{"compound": "ZrNI", "space_group": "R-3m", "method": "DFT (LDA)", "computed maximum gap around the Fermi energy [eV]": 0.532, "computed energy gap between occupied and unoccupied states [eV]": 0.532}
{"compound": "MoSTe", "system": "neutral V_S center in a sheet, 36-atom simulation cell, biaxially strained in-plane by +1%", "method": "hybrid DFT (HSE06)", "computed maximum gap around the Fermi energy [eV]": 0.899, "computed energy gap between occupied and unoccupied states [eV]": 0.899}